Simulation summary

Pb3CdSSe3 (#44), +1% biaxial strain in (001), no Poisson relaxation | r2SCAN+rVV10 | ΔE vs. the undeformed cell: 2.407 meV atom⁻¹ | mean in-plane stress (negative in compression): 1.395 GPa
cubic CsCdCl3 (Pm-3m), +3% biaxial strain in the (001) plane | r2SCAN | ΔE vs. the undeformed cell: 9.473 meV atom⁻¹ | mean in-plane stress (negative in compression): 1.804 GPa
RbTlIn2Cl4 (#10), (010) plane strained biaxially by +1.2% | OFR2 | ΔE vs. the undeformed cell: -0.465 meV atom⁻¹ | mean in-plane stress (negative in compression): 0.305 GPa
cubic perovskite CsCaBr3 (Pm-3m), +0.5% uniaxial strain along [001] | r2SCAN+D3(BJ) | ΔE vs. the undeformed cell: 0.101 meV atom⁻¹ | uniaxial stress (+ tensile, − compressive): 0.249 GPa
zincblende CdS, under +4.5% shear between [110] and [001] | Stillinger-Weber (force field) | ΔE vs. the undeformed cell: 7.305 meV atom⁻¹ | shear component of the stress tensor: 2.092 GPa
K2NaLiSSe (#25), (100) plane strained biaxially by +0.5% | r2SCAN | ΔE vs. the undeformed cell: 0.216 meV atom⁻¹ | mean in-plane stress (negative in compression): 0.266 GPa
ordered Si0.5Ge0.5 (#156), +4.5% biaxial strain in (0001), no Poisson relaxation | GFN1-xTB (tight binding) | ΔE vs. the undeformed cell: 44.80 meV atom⁻¹ | mean in-plane stress (negative in compression): 5.842 GPa
BaYSe2F (P4/mmm), -3% biaxial strain in the (001) plane | rev-vdW-DF2 | ΔE vs. the undeformed cell: 24.95 meV atom⁻¹ | mean in-plane stress (negative in compression): -5.196 GPa
stannite-type Cu2HgGeS4, (110) plane strained biaxially by +0.5% | PET-OMAD-S (machine-learned potential) | ΔE vs. the undeformed cell: 0.380 meV atom⁻¹ | mean in-plane stress (negative in compression): 0.623 GPa
WF3 (#12), (001) plane strained biaxially by +2.4% | rVV10 | ΔE vs. the undeformed cell: 12.71 meV atom⁻¹ | mean in-plane stress (negative in compression): 6.622 GPa
Rb2AuCl (#63), +1.2% [010] uniaxial strain | r2SCAN | ΔE vs. the undeformed cell: 0.387 meV atom⁻¹ | uniaxial stress (+ tensile, − compressive): 0.279 GPa
Si2S3O (C2), +2% biaxial strain in the (010) plane | r2SCAN | ΔE vs. the undeformed cell: 4.592 meV atom⁻¹ | mean in-plane stress (negative in compression): 1.735 GPa
L12 MnNi3, (001) plane strained biaxially by +1.6% | MACE-MPA-0 (machine-learned potential) | ΔE vs. the undeformed cell: 4.884 meV atom⁻¹ | mean in-plane stress (negative in compression): 4.106 GPa
Mg2C3 (#12), [001] axis strained by +3.6%, remaining dimensions unchanged | PBEsol | ΔE vs. the undeformed cell: 6.916 meV atom⁻¹ | uniaxial stress (+ tensile, − compressive): 5.689 GPa
3R graphite (C), -2% [11-20] uniaxial strain | GFN1-xTB (tight binding) | ΔE vs. the undeformed cell: 11.85 meV atom⁻¹ | uniaxial stress (+ tensile, − compressive): -22.45 GPa
ordered Sr0.5Ca0.5O (#166), (11-20) plane strained biaxially by -3% | AM05 | ΔE vs. the undeformed cell: 19.29 meV atom⁻¹ | mean in-plane stress (negative in compression): -6.964 GPa
PbSn (#166), [1-100] axis strained by -3%, remaining dimensions unchanged | PET-OMat-S (machine-learned potential) | ΔE vs. the undeformed cell: 5.738 meV atom⁻¹ | uniaxial stress (+ tensile, − compressive): -1.555 GPa
CaPdAl6 (P4/mmm), -1.6% biaxial strain in the (001) plane | HISS (remark: doubtful) | ΔE vs. the undeformed cell: 4.264 meV atom⁻¹
Au3Cu (#139), (100) plane strained biaxially by +2.4% | PET-OMAD-S (machine-learned potential) | ΔE vs. the undeformed cell: 2.857 meV atom⁻¹ | mean in-plane stress (negative in compression): 1.040 GPa
CsClF6 (#166), [11-20] axis strained by +2%, remaining dimensions unchanged | r2SCAN+rVV10 | ΔE vs. the undeformed cell: 0.557 meV atom⁻¹ | uniaxial stress (+ tensile, − compressive): 0.518 GPa
ordered PtS0.5Se0.5 (#115), -1% [110] uniaxial strain | PET-OMAD-S (machine-learned potential) | ΔE vs. the undeformed cell: 0.114 meV atom⁻¹ | uniaxial stress (+ tensile, − compressive): -0.217 GPa
Cs2PbCl2At2 (#139), -1% [110] uniaxial strain | r2SCAN | ΔE vs. the undeformed cell: 0.334 meV atom⁻¹ | uniaxial stress (+ tensile, − compressive): -0.236 GPa
Na2Li2SnO4 (#12), -1.5% [100] uniaxial strain | PBEsol | ΔE vs. the undeformed cell: 0.903 meV atom⁻¹ | uniaxial stress (+ tensile, − compressive): -1.561 GPa
wurtzite AlP (#186), (0001) plane strained biaxially by +2% | PET-OMat-S (machine-learned potential) | ΔE vs. the undeformed cell: 9.570 meV atom⁻¹ | mean in-plane stress (negative in compression): 3.546 GPa
FrTl2NbS4 (#121), +1.6% [110] uniaxial strain | PET-MAD-S 1.6+D3(BJ) (machine-learned potential) | ΔE vs. the undeformed cell: -1.264 meV atom⁻¹ | uniaxial stress (+ tensile, − compressive): -0.243 GPa
LaAgOSe (#129), +1% [001] uniaxial strain | r2SCAN+D3(BJ)-ATM | ΔE vs. the undeformed cell: 0.385 meV atom⁻¹ | uniaxial stress (+ tensile, − compressive): 0.628 GPa
rhombohedral perovskite LaGaO3, +3.6% biaxial strain in (0001), no Poisson relaxation | WC | ΔE vs. the undeformed cell: 38.52 meV atom⁻¹ | mean in-plane stress (negative in compression): 13.29 GPa
BaZnO2 (#152), -3% [1-100] uniaxial strain | Hartree-Fock | ΔE vs. the undeformed cell: 5.394 meV atom⁻¹ | uniaxial stress (+ tensile, − compressive): -3.247 GPa
Sn3PtS6Se2 (P3m1), +1.2% uniaxial strain along [11-20] | PET-OMat-S+D3(BJ) (machine-learned potential) | ΔE vs. the undeformed cell: 1.062 meV atom⁻¹ | uniaxial stress (+ tensile, − compressive): 1.283 GPa
RaMgPH (#156), (0001) plane strained biaxially by -1% | PBEsol | ΔE vs. the undeformed cell: 1.599 meV atom⁻¹ | mean in-plane stress (negative in compression): -1.142 GPa
CaZn3SeTe3 (#160), (0001) plane strained biaxially by +1.6% | MACE-MPA-0 (machine-learned potential) | ΔE vs. the undeformed cell: 3.501 meV atom⁻¹ | mean in-plane stress (negative in compression): 1.086 GPa
chalcopyrite Ga0.5Al0.5P, +3% biaxial strain in (001), no Poisson relaxation | GFN1-xTB (tight binding) | ΔE vs. the undeformed cell: 17.88 meV atom⁻¹ | mean in-plane stress (negative in compression): 4.070 GPa